Computed values

Q: What does r²SCAN give for a (11-20) slab of HfSiC2 (No. 160) (9.9 Å film)?
A: The ionization potential (IP) is 3.8 eV.

Task: estimate the GGA-PBE result for a (11-20) slab of In2NP (No. 156) (9.5 Å film).
Answer: surface energy γ 0.4 J m⁻²

Q: What does GGA-PBEsol give for Li2Nb2N3F3 (No. 5) (remark: doubtful)?
A: The harmonic average of the effective mass of holes over crystal directions is 1.138 m₀.

Task: estimate the optB88-vdW result for Si at the N position in Ge3N4 (No. 220) (1 in 16).
Answer: theoretical largest Eg near the Fermi energy 1.030 eV and theoretical HOMO-LUMO gap 0.000 eV